Calculated properties

Compound & Symmetry & Theory & m$_e$* [m0] \\
\hline
MgSn$_2$Se$_4$ & C2 & r2SCAN+rVV10 & 0.93 \\
Zn$_2$SiO$_4$-III & - & r2SCAN meta-GGA & 0.38 \\
C$_9$H$_8$N$_4$O$_2$S & P$\bar{1}$ & r2SCAN+rVV10 & 7.30 \\
C$_{13}$H$_9$BrF$_3$N & P2$_1$/m & r2SCAN+rVV10 & 3.10 \\
CuH$_4$P$_2$O$_6$ & P2$_1$/c & r2SCAN meta-GGA & 38.00 \\
K3Na(SO4)2 & P-3m1 & r2SCAN meta-GGA & 0.52 \\
Ca$_2$BN$_2$Cl & Pnma & r2SCAN meta-GGA & 0.46 \\
Li2Tl2GeTe4 & Fmm2 & r2SCAN+rVV10 & 0.39 \\
NiCr$_2$PaO$_8$ & I$\bar{4}$m2 & r2SCAN+U & 4.90 \\
Ba$_2$MgGa$_2$P$_4$ & C2/m & r2SCAN meta-GGA & 0.47 \\
TiSi$_2$O$_6$ & C2/c & r2SCAN meta-GGA & 12.00 \\
K$_6$VBr$_8$ & Fm$\bar{3}$m & r2SCAN+U+rVV10 & 1.70 \\
MnCr$_2$TiSe$_6$ & R3 & r2SCAN meta-GGA & 2.00 \\
K$_2$TlCrCl$_6$ & P2$_1$/c & r2SCAN+U+rVV10 & 30.00 \\
MgTi$_2$O$_5$ & P2$_1$ & r2SCAN meta-GGA & 2.80 \\
CaZrTi$_2$O$_7$ & C2 & r2SCAN meta-GGA & 5.30 \\
C$_{34}$H$_{20}$ & C2 & r2SCAN+rVV10 & 6.90 \\
Na$_2$YScO$_4$ & P2/m & r2SCAN meta-GGA & 1.20 \\
C$_{16}$H$_{14}$N$_2$OS$_2$ & C2 & r2SCAN+rVV10 & 12.00 \\
K$_2$CaSnBr$_6$ & R3 & r2SCAN+rVV10 & 1.30 \\
AgSb$_3$S$_5$ & C2/m & r2SCAN meta-GGA & 0.31 \\
TlCuNpS3 & Cmcm & r2SCAN meta-GGA & 2.60 \\
C14H17BF2N4 & P-1 & r2SCAN+rVV10 & 6.30 \\
CrTiV$_2$O$_6$ & R3 & r2SCAN+U & 21.00 \\